Calculated properties

Compound  Symmetry  Case  experimental value  Theory  Remark  Result
Pt₂TaTe₆  No. 12  on the lattice of Zr2TaTe6  -  rev-vdW-DF2  -  density of electronic states g(E) within roughly 0.2 eV on either side of the Fermi level 0.674 states/eV per atom
In4Al2Sb3As3  P-4m2  -  -  M08-HX  -  calculated lowest direct bandgap 2.744 eV; median optical transition energy 6.489 eV
PbSn₂HgSe₄  No. 74  Imma order with 46% unlike pairs  -  HSE06  doubtful: it includes the strain energy of another functional's geometry  ΔEf -0.36 eV atom⁻¹
NiTeBr  C2/m  -  -  TPSS  doubtful: it includes the strain energy of another functional's geometry  ΔEf -0.23 eV atom⁻¹
Ga4SnSb2Se  I-42m  -  -  MACE-MPA-0 (machine-learned potential)  without LO-TO splitting  ω_max(Γ) 197 1/cm
Mg₆MnAs₂  No. 143  -  -  HSE06  -  net magnetization 0.48 μB per atom
ordered Ga₀.₃₇₅Al₀.₆₂₅P₀.₁₂₅As₀.₈₇₅  No. 6  +0.8% uniaxial strain along [001]  -  HSE06  -  a-axis length 6.903 Å; b-axis length 3.994 Å; unit cell dimension c 13.35 Å; mass density 4.124 g/cm3; average nearest-neighbor distance 2.438 Å; smallest first-neighbour distance of phosphorus 2.390 Å
W₄CuAgGa₂  No. 6  +3% biaxial strain in the (001) plane  -  LDA  -  density of electronic states g(E) within roughly 0.2 eV on either side of the Fermi level 0.432 states/eV per atom
W₂B₃  No. 44  -  -  r²SCAN-L  doubtful: it includes the strain energy of another functional's geometry  ΔEf -0.25 eV atom⁻¹
Co2Ni2GeSi  P4/mmm  -  -  r2SCAN  -  density of electronic states g(E) within roughly 0.4 eV on either side of the Fermi level 0.766 states/eV per atom
Hg7O3Cl2  Pbcm  -2% biaxial strain in the (001) plane  -  HSE06  -  calculated Eg 1.96 eV
Mn₅Fe₂Co₃  No. 123  -  -  PBEsol  -  density of electronic states g(E) within roughly 0.2 eV on either side of the Fermi level 0.965 states/eV per atom; electron spin polarization in an energy window around EF 77.60 %; max. atomic spin moment ms 2.638 Bohr magnetons
Cd3HgS2Se2  R-3m  -  -  N12  -  calculated Eg 0.00 eV
Au5Zn4Si  P4/mmm  -  -  r2SCAN  -  ΔEf -0.08 eV atom⁻¹
Tl₂AuI₃Br₂  No. 2  -  -  evGW0@r²SCAN  -  calculated Eg 1.14 eV
Ag₂CuPS₄  No. 39  -  -  HSE06  -  calculated Eg 2.34 eV
cubic perovskite CsMnCl₃  -  +1.5% biaxial strain in the (001) plane  -  HSE06  -  max. atomic spin moment ms 4.537 Bohr magnetons
ordered In₀.₂Al₀.₈P₀.₂Sb₀.₈  No. 82  -  -  SevenNet-l3i5 (machine-learned potential)  -  lowest optical phonon frequency at Γ (imaginary shown as negative) 65.85 1/cm
La₂Ga₂In₂O  No. 139  -  -  PBEsol  -  mass density 6.647 g/cm3; average nearest-neighbor distance 2.500 Å; a-axis length 4.662 Å; unit cell dimension c 15.24 Å; average distance from the Ga site to its 2 nearest neighbors 2.331 Å
PtGa  No. 221  -  -  mBEEF  -  density of electronic states g(E) within roughly 0.2 eV on either side of the Fermi level 0.369 states/eV per atom; average band velocity magnitude at EF 8.526 10⁵ m/s
Ga5Al2P3Sb4  R3m  -  -  MACE-MPA-0 (machine-learned potential)  -  Hill-averaged shear modulus GH 28.84 GPa; VRH Young's modulus 74.43 GPa; stiffness matrix element C11 101.5 GPa; stiffness matrix element C12 39.46 GPa; stiffness matrix element C13 33.44 GPa; stiffness matrix element C33 117.8 GPa
Ru₂In₃Pb  No. 53  -  -  MACE-MPA-0 (machine-learned potential)  -  Hill-averaged shear modulus GH 40.87 GPa; VRH Young's modulus 106.1 GPa; maximum phonon frequency at Γ (simulation cell) 182.5 1/cm; energy relative to the ordered Fmmm structure 1.911 meV per atom; Poisson's ratio νH in the Hill approximation 0.297; aggregate compressional wave velocity VP 3.895 km/s
FeRh₃Al₂  No. 123  -2.4% biaxial strain in the (001) plane  -  LDA  -  calculated Eg 0.00 eV
PuCo2  Fd-3m  -  density = 13.35 g/cm³ (Cu2Mg type, X-ray), a = 7.075 Å (Cu2Mg type, X-ray diffraction)  PBEsol  doubtful  mass density 14.51 g/cm3; average nearest-neighbor distance 2.587 Å; a-axis length 6.920 Å; average distance from the Co site to its 6 nearest neighbors 2.447 Å
Sr₂HfBiO₆  No. 2  -  -  optPBE-vdW  doubtful: it includes the strain energy of another functional's geometry  ΔEf -2.80 eV atom⁻¹
Mg₂SnZnO₄  No. 10  at 8 GPa  -  TM  doubtful: the gap is so narrow that the bands may be inverted  average electron effective mass 0.41 mₑ
ordered Sr₀.₅Ca₁.₅IrAgN  No. 69  -  -  r2SCAN  -  mass density 6.934 g/cm3; average nearest-neighbor distance 2.419 Å; a-axis length 7.533 Å; b-axis length 10.21 Å; unit cell dimension c 10.42 Å; average distance from the Ir site to its 2 nearest neighbors 1.884 Å
LiPt₃  No. 221  -  -  HSE06  -  density of electronic states g(E) within roughly 0.2 eV on either side of the Fermi level 0.357 states/eV per atom
Ca4ZnSe5  R-3m  -  -  PBEsol  -  calculated Eg 1.83 eV
Hf8NiAu3  P4/mmm  on the lattice of Hf8NiCu3  -  LDA  -  calculated Eg 0.00 eV
Ba₂Ca₂AsBiS  No. 107  -  -  HSE06  -  calculated lowest direct bandgap 1.033 eV; hole effective mass (harmonic mean over directions) 0.286 mₑ
ordered V₃Sn₀.₅Si₀.₅  No. 200  -  -  r2SCAN  -  mass density 6.751 g/cm3; average nearest-neighbor distance 2.362 Å; a-axis length 4.810 Å; average distance from the Si site to its 12 nearest neighbors 2.656 Å